Computed values

Compound & System & Functional & Remark & Result \\
\hline
transformation of HF plus Zr(OH)$_{3}$(NH$_{2}$) into NH$_{3}$ plus ZrF(OH)$_{3}$ under aqueous conditions & undissociated solutes at 1 mol L⁻¹ in pure water, no explicit solvent molecules & PBE0-D3(BJ)/SMD//B3LYP-D4 & checked against only a few measurements; the continuum hydrates HF too weakly & G(products) − G(reactants) at 25 °C -114.5 kJ/mol \\
transformation of H$_{2}$O plus SiCl(OH)$_{3}$ into HCl plus Si(OH)$_{4}$ under aqueous conditions & undissociated solutes at 1 mol L⁻¹ in pure water, no explicit solvent molecules & DLPNO-CCSD(T)/CBS//B3LYP-D4 plus ωB97M-V/SMD solvation & checked against only a few measurements & G(products) − G(reactants) at 25 °C -10.3 kJ/mol \\
reaction in water with reactants H$_{3}$PO$_{4}$ and InCl$_{2}$(AsH$_{2}$)(H$_{2}$O) and products P(O)(OH)$_{2}$(OInCl$_{2}$(H$_{2}$O)) and AsH$_{3}$ & undissociated solutes at 1 mol L⁻¹ in pure water, no explicit solvent molecules & r2SCAN-D4/SMD//B3LYP-D4 & checked against only a few measurements & G(products) − G(reactants) at 25 °C 11.9 kJ/mol \\
HCl + Al(OH)$_{2}$(OAlF(OH)(H$_{2}$O))(H$_{2}$O) → AlFCl(OH)(H$_{2}$O) + Al(OH)$_{3}$(H$_{2}$O) in aqueous solution & undissociated solutes at 1 mol L⁻¹ in pure water, no explicit solvent molecules & ωB97M-V/SMD//B3LYP-D4 & checked against only a few measurements & G(products) − G(reactants) at 25 °C 1.3 kJ/mol; change in electronic energy on reaction 12.7 kJ/mol \\
the aqueous reaction Si(CH3)3(OSi(OH)3) + HF → SiF(CH3)3 + Si(OH)4 & undissociated molecules at 1 mol/L in pure water, no explicit solvent & DLPNO-CCSD(T)/CBS//B3LYP-D4 plus ωB97M-V/SMD solvation & checked against only a few measurements; the continuum hydrates HF too weakly & G(products) − G(reactants) at 25 °C -36.7 kJ/mol \\
aqueous reaction HOOCCOOH + Sn(OH)3(OIn(OH)2(H2O)) → Sn(OH)3(OC(O)(C(O)(OH))) + In(OH)3(H2O) & undissociated solutes at 1 mol L⁻¹ in pure water, no explicit solvent molecules & ωB97M-V/SMD//B3LYP-D4 & checked against only a few measurements & G(products) − G(reactants) at 25 °C -3.9 kJ/mol; change in electronic energy on reaction 12.0 kJ/mol \\
the aqueous reaction HCl + SiF2(OSiH3)2 → SiF2Cl(OSiH3) + SiH3(OH) & undissociated molecules at 1 mol/L in pure water, no explicit solvent & DLPNO-CCSD(T)/CBS//B3LYP-D4 plus ωB97M-V/SMD solvation & checked against only a few measurements & G(products) − G(reactants) at 25 °C 32.6 kJ/mol \\
the aqueous reaction SiF(OH)2(CH3) + H2O → CH4 + SiF(OH)3 & undissociated molecules at 1 mol/L in pure water, no explicit solvent & ωB97M-V/SMD//B3LYP-D4 & checked against only a few measurements & G(products) − G(reactants) at 25 °C -93.9 kJ/mol; change in electronic energy on reaction -82.8 kJ/mol \\
transformation of H$_{2}$O plus Si(SiH$_{3}$)$_{3}$(OSiH$_{3}$) into Si(OH)(SiH$_{3}$)$_{2}$(OSiH$_{3}$) plus SiH$_{4}$ under aqueous conditions & undissociated solutes at 1 mol L⁻¹ in pure water, no explicit solvent molecules & DLPNO-CCSD(T)/CBS//B3LYP-D4 plus ωB97M-V/SMD solvation & checked against only a few measurements & G(products) − G(reactants) at 25 °C -93.0 kJ/mol \\
aqueous-phase reaction between H$_{2}$O$_{2}$ and Sn(OH)$_{2}$(CH$_{3}$)(OSn(OH)$_{2}$(CH$_{3}$)) producing Sn(OH)$_{3}$(CH$_{3}$) and Sn(OH)$_{2}$(CH$_{3}$)(OOH) & undissociated solutes at 1 mol L⁻¹ in pure water, no explicit solvent molecules & DLPNO-CCSD(T)/CBS//B3LYP-D4 plus ωB97M-V/SMD solvation & checked against only a few measurements & G(products) − G(reactants) at 25 °C 4.6 kJ/mol \\
HCl + In(OH)$_{2}$(OIn(OH)$_{2}$(H$_{2}$O))(H$_{2}$O) → InCl(OH)$_{2}$(H$_{2}$O) + In(OH)$_{3}$(H$_{2}$O) in aqueous solution & undissociated solutes at 1 mol L⁻¹ in pure water, no explicit solvent molecules & PBE0-D3(BJ)/SMD//B3LYP-D4 & checked against only a few measurements & G(products) − G(reactants) at 25 °C -58.3 kJ/mol \\
aqueous-phase reaction between HCl and Sn(OH)$_{3}$(OSn(OH)$_{3}$) producing SnCl(OH)$_{3}$ and Sn(OH)$_{4}$ & undissociated solutes at 1 mol L⁻¹ in pure water, no explicit solvent molecules & DLPNO-CCSD(T)/CBS//B3LYP-D4 plus ωB97M-V/SMD solvation & checked against only a few measurements & G(products) − G(reactants) at 25 °C -60.8 kJ/mol \\
transformation of CH$_{3}$C(O)OOH plus SiH$_{3}$(GeH$_{3}$) into CH$_{3}$COOH plus SiH$_{3}$(OGeH$_{3}$) under aqueous conditions & undissociated solutes at 1 mol L⁻¹ in pure water, no explicit solvent molecules & DLPNO-CCSD(T)/CBS//B3LYP-D4 plus ωB97M-V/SMD solvation & checked against only a few measurements & G(products) − G(reactants) at 25 °C -434.7 kJ/mol \\
transformation of CH$_{3}$C(O)OOH plus Si(OH)$_{3}$(SiH$_{2}$OH) into CH$_{3}$COOH plus Si(OH)$_{3}$(OSiH$_{2}$OH) under aqueous conditions & undissociated solutes at 1 mol L⁻¹ in pure water, no explicit solvent molecules & PBE0-D3(BJ)/SMD//B3LYP-D4 & checked against only a few measurements & G(products) − G(reactants) at 25 °C -558.0 kJ/mol \\
conversion of H3PO4 and GeF(OH)2(OSiH3) to P(O)(OH)2(OGeF(OH)2) and SiH3(OH) in aqueous medium & in pure water, 1 M undissociated molecules, continuum solvation only & LC-ωPBE-D3(BJ)/SMD//B3LYP-D4 & checked against only a few measurements & G(products) − G(reactants) at 25 °C 8.5 kJ/mol \\
reaction in water with reactants SiF(OSiH$_{3}$)$_{3}$ and H$_{3}$PO$_{4}$ and products SiF(OSiH$_{3}$)$_{2}$(OP(O)(OH)$_{2}$) and SiH$_{3}$(OH) & undissociated solutes at 1 mol L⁻¹ in pure water, no explicit solvent molecules & DLPNO-CCSD(T)/CBS//B3LYP-D4 plus ωB97M-V/SMD solvation & checked against only a few measurements & G(products) − G(reactants) at 25 °C 17.0 kJ/mol \\
transformation of H$_{2}$O$_{2}$ plus GeH$_{2}$(OH)(SnH$_{3}$) into H$_{2}$O plus GeH$_{2}$(OH)(OSnH$_{3}$) under aqueous conditions & undissociated solutes at 1 mol L⁻¹ in pure water, no explicit solvent molecules & DLPNO-CCSD(T)/CBS//B3LYP-D4 plus ωB97M-V/SMD solvation & checked against only a few measurements & G(products) − G(reactants) at 25 °C -371.2 kJ/mol \\
transformation of HF plus SiH(SiH$_{3}$)(OSiH$_{3}$)$_{2}$ into SiHF(OSiH$_{3}$)$_{2}$ plus SiH$_{4}$ under aqueous conditions & undissociated solutes at 1 mol L⁻¹ in pure water, no explicit solvent molecules & DLPNO-CCSD(T)/CBS//B3LYP-D4 plus ωB97M-V/SMD solvation & checked against only a few measurements; the continuum hydrates HF too weakly & G(products) − G(reactants) at 25 °C -162.9 kJ/mol \\
aqueous-phase reaction between H$_{2}$O and Zr(OH)$_{3}$(OZrF(OH)$_{2}$) producing ZrF(OH)$_{3}$ and Zr(OH)$_{4}$ & undissociated solutes at 1 mol L⁻¹ in pure water, no explicit solvent molecules & PBE0-D3(BJ)/SMD//B3LYP-D4 & checked against only a few measurements & G(products) − G(reactants) at 25 °C 8.4 kJ/mol \\
transformation of HF plus Ga(OH)$_{2}$(PH$_{2}$)(H$_{2}$O) into PH$_{3}$ plus GaF(OH)$_{2}$(H$_{2}$O) under aqueous conditions & undissociated solutes at 1 mol L⁻¹ in pure water, no explicit solvent molecules & DLPNO-CCSD(T)/CBS//B3LYP-D4 plus ωB97M-V/SMD solvation & checked against only a few measurements; the continuum hydrates HF too weakly & G(products) − G(reactants) at 25 °C -55.8 kJ/mol \\
NH$_{2}$OH + Zn(OH)(OZn(OH)(H$_{2}$O)$_{2}$)(H$_{2}$O)$_{2}$ → Zn(OH)(ONH$_{2}$)(H$_{2}$O)$_{2}$ + Zn(OH)$_{2}$(H$_{2}$O)$_{2}$ in aqueous solution & undissociated solutes at 1 mol L⁻¹ in pure water, no explicit solvent molecules & PBE0-D3(BJ)/SMD//B3LYP-D4 & checked against only a few measurements & G(products) − G(reactants) at 25 °C 51.4 kJ/mol \\
H$_{2}$O$_{2}$ + In(OH)$_{2}$(OIn(OH)$_{2}$(H$_{2}$O))(H$_{2}$O) → In(OH)$_{2}$(OOH)(H$_{2}$O) + In(OH)$_{3}$(H$_{2}$O) in aqueous solution & undissociated solutes at 1 mol L⁻¹ in pure water, no explicit solvent molecules & DLPNO-CCSD(T)/CBS//B3LYP-D4 plus ωB97M-V/SMD solvation & checked against only a few measurements & G(products) − G(reactants) at 25 °C 43.4 kJ/mol \\
transformation of Si(NH$_{2}$)$_{3}$(OSiH$_{3}$) plus H$_{2}$O into Si(OH)(NH$_{2}$)$_{3}$ plus SiH$_{3}$(OH) under aqueous conditions & undissociated solutes at 1 mol L⁻¹ in pure water, no explicit solvent molecules & PBE0-D3(BJ)/SMD//B3LYP-D4 & checked against only a few measurements & G(products) − G(reactants) at 25 °C 7.5 kJ/mol \\
the aqueous reaction H2O2 + Hf(OH)3(OHfF(OH)2) → HfF(OH)2(OOH) + Hf(OH)4 & undissociated molecules at 1 mol/L in pure water, no explicit solvent & DLPNO-CCSD(T)/CBS//B3LYP-D4 plus ωB97M-V/SMD solvation & checked against only a few measurements & G(products) − G(reactants) at 25 °C 5.6 kJ/mol \\